compound	space group	case	functional	remark	result
α-cristobalite SiO2(101) with 4.9 single silanols per nm²	-	band of the bend of CH bonded to two C and Hf (mixed with the C-C stretch of CH bonded to two C and Hf; the 2nd highest in wavenumber of 5 such; 2 modes per cell) at the reacting site before the step O-Hf(C5H5)(OH)2* + H2O → O-Hf(OH)3* + CpH (earlier: HfCp(NMe2)3 binds at O-H and loses NMe2 as HNMe2, then H2O replaces the grafted group's NMe2 with OH, releasing HNMe2 (twice)), 1.6 nm² cell	rev-vdW-DF2	such values missed their lab check in r2SCAN+rVV10	harmonic wavenumber (intensity-weighted mean) 1053 cm-1
a-InGaZnO4 obtained at a quenching rate of 270 K ps⁻¹	-	O atom (bonded to 3 In and 1 Ga; 2.91 Å from the defect) at an O vacancy with one H 4.0 Å away (charge -1; as H on metal; the missing O was bonded to 2 In and 1 Ga; the metals nearest to the vacant site are Zn at 1.7 Å, In at 2.0 Å, In at 2.5 Å, Zn at 3.0 Å and Ga at 3.5 Å)	HSE06 on r2SCAN geometries	such values missed their lab check; a learned potential made the glass; it may ionize in a larger cell; metals trap two of the electrons, and in HSE06 such forms are almost never as stable as charge +1	quadrupole coupling C_Q of ¹⁷O 2.22 MHz
a-HfO2 (6.7 OH/nm²)	-	O atom (in C4H10AlO; bonded to C and Al, and to Hf of the surface) of the adsorbed product of the step O-H* + AlMe2(OiPr) → O-AlMe(OiPr)* + CH4, 0.84 nm⁻² coverage	r2SCAN ΔSCF on r2SCAN+rVV10 geometries	not checked against measurements; one small patch, and a learned potential made the glass; the product may have lower forms	core-level O 1s binding-energy shift (relative to O bonded to C and Al in gaseous AlMe2(OiPr)) -0.51 eV; initial-state part of the O 1s shift (relative to O bonded to C and Al in gaseous AlMe2(OiPr)) 0.72 eV; final-state (screening) part of the O 1s shift (relative to O bonded to C and Al in gaseous AlMe2(OiPr)) -1.23 eV
otherwise H-passivated (110) surface of Si	-	band of the bend of SiH bonded to three Si (4 modes per cell) at the reacting site after the step PH3(g) → PH2* + H* (at two bonded surface atoms (bare Ge and bare Ge)), computational cell 1.3 nm² in area	r2SCAN+rVV10	not checked against measurements; the product may have lower forms	infrared intensity (per cell, field normal to the surface) 0.9 km/mol
alpha-Al2O3	R-3c	La on Al's site next to Y on Al's site, charge +1, spin 1/2, about C1 symmetry, nucleus: O with 2 Al at 1.88 to 1.95 Å, 1 O at 2.12 Å, 1 La at 2.20 Å and 1 Y at 2.26 Å, 2.12 Å from the atom with the most spin	r2SCAN on HSE06 geometries	-	quadrupole coupling eQVzz/h of ¹⁷O -5.84 MHz; net spin on the atom (in its Voronoi cell) 0.382 electrons
bare GaN(10-10)	-	surface Ga atom (bonded to 3 N, and to I of the adsorbate; level with the adsorbate-free surface's top heavy atom) beside reacted SiH2I2 (split into H2ISi (on Ga and N) and I (on Ga)), coverage 1.01 per nm²	HSE06 ΔSCF on r2SCAN+rVV10 geometries	its lab check passed, but had no case like this; its calibration, in a metal, may not carry over; other products may be lower	core-level Ga 2p3/2 binding energy (from the vacuum level of the adsorbate-free surface, calibrated to one measured line) 1122.44 eV
interstitial F in a TiN(111)/m-HfO2(001)/TiN(111) stack	-	separation of 1.3 Å from the electrode's top atomic plane facing interface 1, areal concentration 6.3×10¹³ cm⁻²	r²SCAN	one site in one model	number of Bader electrons that the electrode gains from the defect -0.42; length of the F atom's shortest bond, to Ti 2.070 Å; Bader charge of the F atom -0.84 e
copper dialuminide	I4/mcm, #140	freestanding 0.8-nm-thick (100)-oriented thin film, 8-atomic-layer slab with two Al-terminated surfaces, each cleaved 1.09 Å above the underlying Al layer, top side carrying an ordered O adlayer of 3.5 × 10¹⁴ atoms/cm²	r²SCAN	partly reconstructed from the ideal cut	density of states at the Fermi level (per atom of the conductor) 0.251 states/(eV atom)
zinc-blende AlAs	F-43m	C on As's site next to O on As's site, charge 0, Cs symmetry, local vibrational mode: the 12th highest of 12 found about its light atoms, in a phonon gap	r²SCAN	its lab check passed, but had no case like this; further local modes may be missing	isotope shift of the harmonic wavenumber (¹⁸O in place of ¹⁶O at the defect's O) -1.7 cm-1
F at the symmetric Σ9 (221)[1-10] tilt GB in Ir (fcc)	-	1.13 solute atoms/nm²	r²SCAN	this method missed its lab check	segregation energy from its most stable site in bulk Ir (negative if bound) (most stable site) -1.78 eV
β-gallium oxide	C2/m, #12	Ca on the Ga site, charge +1, spin 1, on the Ga site with 6 O at a mean 2.00 Å, about C1 symmetry, nucleus: Ga with 4 O at 1.81 to 1.88 Å, 3.59 Å from the atom with the most spin	DD-PBE0 on HSE06 geometries	the sign means little, as η is near 1	quadrupole coupling eQVzz/h of ⁶⁹Ga -32.4 MHz
lone Co ad-atom on Au(100)	-	-	transition-state theory on RPBE with r2SCAN+rVV10's prefactor	the same calculation in r2SCAN+rVV10 missed its lab check on barriers; the prefactor is assumed, and may be tenfold off; only a scale, as the barrier is under 3 kT	rate per path of exchange with a surface atom (250 °C) 2.7e+11 s⁻¹; rate per path of exchange with a surface atom (400 °C) 5.1e+11 s⁻¹
decomposition of chemisorbed or physisorbed RuO2 to surface-bound RuO and O on Al/Ru-terminated RuAl(110)	-	-	RPBE//rev-vdW-DF2	-	activation barrier from the adsorbed reactant 0.14 eV; energy of the transition state relative to the gas-phase reactant -3.58 eV
Ru(0001)-(1×1)-H with H in all fcc hollows	-	C atom (bonded to 2 H, N and C; one of 4 alike) of intact adsorbed SiH2(NEt2)2, 0.63 nm⁻² coverage	r2SCAN+rVV10	at best metastable, as a reacted form is lower	bond length C-H 1.09 Å; bond length C-N 1.48 Å; bond length C-C 1.52 Å; height above the adsorbate-free surface's top heavy atom 3.5 Å
Co(tmeda)Cl2 adsorbed on Si-terminated CoSi2(111) precovered with 8.1 H per nm²	-	1.49 nm² cell, tmeda: tetramethylethylenediamine	rev-vdW-DF2	this method missed its lab check on clean surfaces; an adsorbed state may be short-lived; it may split as it lands; the layer has a lower arrangement that the search missed	adsorption energy (negative if bound) -2.48 eV
C-type yttrium oxide	-	complex of Ge on the Y site and Si on the Y site, lowest-energy structure taken separately for each charge	r²SCAN	not checked against measurements	relaxation volume (charge 0) -9.0 Å³; slope of the formation energy with tensile biaxial strain in the (001) plane (charge 0, minimum over orientations) 34 meV/%; slope of the formation energy with tensile biaxial strain in the (001) plane (charge 0, maximum over orientations) 114 meV/%; slope of the formation energy with tensile strain under uniaxial stress along [110] (charge 0, minimum over orientations) 2 meV/%; slope of the formation energy with tensile strain under uniaxial stress along [110] (charge 0, maximum over orientations) 70 meV/%
a-In-Ga-O (cation ratio In:Ga = 1:5)	-	Ga atom (bonded to 5 O; to 4 O without the defect; 3.76 Å from the defect) at an O vacancy (charge +2; the missing O was bonded to 1 In and 2 Ga; nearest metals Ga at 2.5 Å, In at 2.7 Å, In at 3.4 Å, Ga at 3.6 Å and Ga at 3.7 Å)	HSE06 on r2SCAN geometries	such values missed their lab check; a learned potential made the glass; includes a lasting rearrangement of the glass	quadrupole coupling C_Q of ⁷¹Ga 17.8 MHz
amorphous 2:1:3 indium-gallium-zinc oxide	-	Ga atom (with a share of the trapped electrons; neighbours O at 1.86, 1.88 and 1.94 Å; nearest metal Zn at 2.53 Å; 1.56 Å from the defect) at an O vacancy (charge 0; the missing O was bonded to 1 Ga and 3 Zn; nearest metals Ga at 1.6 Å, Zn at 1.7 Å, Zn at 1.9 Å, Zn at 2.4 Å and Zn at 3.4 Å)	r²SCAN	such values missed their lab check; a learned potential made the glass	quadrupole coupling C_Q of ⁷¹Ga 14.7 MHz; field-gradient asymmetry η 0.14
amorphous In-Ga-Zn oxide (In:Ga:Zn = 1:3:6)	-	Ga atom (bonded to 5 O; to 4 O without the defect; 2.64 Å from the defect) at interstitial H (charge -1; as a hydroxyl; nearest metals Zn at 2.6 Å, Zn at 2.6 Å, Zn at 2.6 Å, Ga at 2.6 Å and Zn at 2.8 Å)	r²SCAN	such values missed their lab check; a learned potential made the glass; it may ionize in a larger cell; metals trap two of the electrons, and in HSE06 such forms are almost never as stable as charge +1; includes a lasting rearrangement of the glass	quadrupole coupling C_Q of ⁷¹Ga 10.9 MHz; field-gradient asymmetry η 0.89
H2O(ads) → OH(ads) + H(ads) on Mo(110) at a (CH3)3CN precoverage of 2.9 nm⁻²	-	slab area 1.75 × 10⁻¹⁴ cm² per cell	optB88-vdW//rev-vdW-DF2	the same calculation in rev-vdW-DF2 missed its lab check on clean surfaces' barriers; the clean surface's cell may differ in width	energy of the transition state less that on the clean surface, both relative to the gas 0.10 eV
a-Ga-Zn-O (cation ratio Ga:Zn = 1:2)	-	O atom (neighbours Ga at 1.83 Å (which has 5 O), Zn at 1.92 Å (4 O), Zn at 1.93 Å (3 O); 2.93 Å from the defect) at an O vacancy (charge 0; the missing O was bonded to 1 Ga and 3 Zn; nearest metals Zn at 1.4 Å, Zn at 1.8 Å, Zn at 1.8 Å, Ga at 3.2 Å and Zn at 3.2 Å)	r²SCAN	not checked against measurements; a learned potential made the glass; includes a lasting rearrangement of the glass; with the core hole its sign may differ	initial-state O 1s binding-energy shift (relative to its element's mean in the defect-free film) 0.15 eV; initial-state O 1s binding-energy shift (relative to the same atom without the defect) 0.42 eV
adatom-reconstructed clean Ge(111)-2×2	-	reaction SiF4(g) → SiF3* + F* (dissociative adsorption; SiF3 goes to the Ge rest atom and F to the Ge adatom) at an adatom and the nearest rest atom (bare Ge and bare Ge), slab model with a 1.66 nm² lateral cell	r2SCAN+rVV10	-	length of the new Si-Ge bond in the product 2.36 Å; length of the new F-Ge bond in the product 1.75 Å
gas-phase abstraction Cu(P(CH3)3)Cp + Cl → Cu(P(CH2)(CH3)2)Cp + HCl	-	-	r2SCAN-D4//ωB97X-D3(BJ)	the same calculation in ωB97M-V missed its lab check on activation energies; the saddle lies below the separated products	activation enthalpy at 298 K (from separated reactants, doublet path) -86.4 kJ/mol